DFT results

r²SCAN run on low-density a-InGaZnO₄ (ρ = 5.24 g/cm³), Ga atom (neighbours O at 1.82, 1.84 and 1.87 Å; nearest metal Zn at 2.89 Å; 1.75 Å from the defect) with the most spin in its sphere at an O vacancy holding one H (charge 0; as H on metal; the missing O was bonded to 1 Ga and 2 Zn; nearest metals Ga at 1.7 Å, Zn at 1.8 Å, Zn at 1.8 Å, In at 3.1 Å and Zn at 3.5 Å) (remark: not checked against measurements; a learned potential made the glass; it may ionize in a larger cell; this method's Ga and In couplings were 30 to 70% too small in two measured radicals; the isotropic part lacks core polarization; this form is never the stable one in HSE06) finished: a_iso for ⁶⁹Ga = 1128 MHz, ⁶⁹Ga hyperfine tensor eigenvalue closest to zero = 1076 MHz, ⁶⁹Ga hyperfine tensor eigenvalue of second-largest magnitude = 1077 MHz, ⁶⁹Ga hyperfine tensor eigenvalue of greatest magnitude = 1231 MHz
LAK on r2SCAN geometries run on amorphous Ga₂O₃, Ga atom (neighbours O at 1.87, 1.90, 1.91 and 1.94 Å; nearest metal Ga at 2.69 Å; 1.67 Å from the defect) at an O vacancy (charge +1; the missing O was bonded to 2 Ga; nearest metals Ga at 1.7 Å, Ga at 1.9 Å, Ga at 3.0 Å, Ga at 3.5 Å and Ga at 3.6 Å) (remark: not checked against measurements; a learned potential made the glass; the isotropic part lacks core polarization; this form is never the stable one in HSE06) finished: a_iso for ⁶⁹Ga = 112 MHz, ⁶⁹Ga hyperfine tensor eigenvalue closest to zero = 95.0 MHz, ⁶⁹Ga hyperfine tensor eigenvalue of second-largest magnitude = 97.0 MHz, ⁶⁹Ga hyperfine tensor eigenvalue of greatest magnitude = 144 MHz
LAK on r2SCAN geometries run on amorphous oxide of Ga and Zn in the atomic ratio 5:1, Ga atom (neighbours O at 1.88, 1.89, 1.89 and 1.89 Å; nearest metal Ga at 2.99 Å; 1.97 Å from the defect) at an O vacancy (charge +1; the missing O was bonded to 3 Ga; nearest metals Ga at 1.8 Å, Ga at 2.0 Å, Ga at 2.3 Å, Ga at 3.2 Å and Ga at 3.7 Å) (remark: not checked against measurements; a learned potential made the glass; the isotropic part lacks core polarization; this form is never the stable one in HSE06) finished: a_iso for ⁶⁹Ga = 227 MHz, ⁶⁹Ga hyperfine tensor eigenvalue closest to zero = 214 MHz, ⁶⁹Ga hyperfine tensor eigenvalue of second-largest magnitude = 215 MHz, ⁶⁹Ga hyperfine tensor eigenvalue of greatest magnitude = 252 MHz
HSE06 on r2SCAN geometries run on amorphous oxide of Ga and Zn in the atomic ratio 1:1, Ga atom (neighbours O at 1.77, 1.87, 1.89 and 1.93 Å; nearest metal Ga at 2.79 Å; 2.26 Å from the defect) at an O vacancy (charge +1; the missing O was bonded to 2 Ga and 1 Zn; nearest metals Zn at 1.9 Å, Ga at 2.1 Å, Ga at 2.3 Å, Ga at 3.2 Å and Zn at 3.2 Å) (remark: not checked against measurements; a learned potential made the glass; it may ionize in a larger cell; this method's Ga and In couplings were 30 to 70% too small in two measured radicals; the isotropic part lacks core polarization; this form is never the stable one in HSE06) finished: a_iso for ⁶⁹Ga = 91.0 MHz, ⁶⁹Ga hyperfine tensor eigenvalue closest to zero = 86.0 MHz, ⁶⁹Ga hyperfine tensor eigenvalue of second-largest magnitude = 87.0 MHz, ⁶⁹Ga hyperfine tensor eigenvalue of greatest magnitude = 100 MHz
r²SCAN run on amorphous oxide of Ga and Zn in the atomic ratio 2:1, Ga atom (neighbours O at 1.82, 1.83 and 1.87 Å; H at 1.71 Å; nearest metal Ga at 2.82 Å; 1.68 Å from the defect) at an O vacancy holding one H (charge 0; as H on metal; the missing O was bonded to 3 Ga; nearest metals Ga at 1.7 Å, Ga at 1.9 Å, Ga at 2.2 Å, Zn at 3.1 Å and Ga at 3.1 Å) (remark: not checked against measurements; a learned potential made the glass; this method's Ga and In couplings were 30 to 70% too small in two measured radicals; the isotropic part lacks core polarization; this form is never the stable one in HSE06) finished: a_iso for ⁶⁹Ga = 68.0 MHz, ⁶⁹Ga hyperfine tensor eigenvalue closest to zero = 49.0 MHz, ⁶⁹Ga hyperfine tensor eigenvalue of second-largest magnitude = 53.0 MHz, ⁶⁹Ga hyperfine tensor eigenvalue of greatest magnitude = 101 MHz
HSE06 on r2SCAN geometries run on amorphous oxide of In and Ga in the atomic ratio 1:5, Ga atom (neighbours O at 1.83, 1.85 and 1.90 Å; nearest metal Ga at 3.15 Å; 1.72 Å from the defect) at an O vacancy (charge +1; the missing O was bonded to 3 Ga; nearest metals Ga at 1.7 Å, Ga at 1.8 Å, Ga at 2.3 Å, Ga at 2.7 Å and Ga at 3.4 Å) (remark: not checked against measurements; a learned potential made the glass; the structure isn't a minimum in HSE06; this method's Ga and In couplings were 30 to 70% too small in two measured radicals; the isotropic part lacks core polarization; this form is never the stable one in HSE06) finished: a_iso for ⁶⁹Ga = 717 MHz, ⁶⁹Ga hyperfine tensor eigenvalue closest to zero = 676 MHz, ⁶⁹Ga hyperfine tensor eigenvalue of second-largest magnitude = 678 MHz, ⁶⁹Ga hyperfine tensor eigenvalue of greatest magnitude = 798 MHz